Computed values

Calculations on the O-doped Σ13 (431)[1̄11] symmetric tilt grain boundary of bcc Mo (interstitial, 0.99 solute atoms per nm²) with PBEsol + Landauer transport (remark: the same calculation in r2SCAN missed its lab check on pure metals' clean boundaries; may not be converged) yield a solute-induced increase in specific grain boundary resistance of 0.015 fΩ m², an area-normalized resistance of 0.785 fΩ m², a R̄ of 49.1 % and a Landauer G/A of 0.6248 ×10¹⁵ S/m².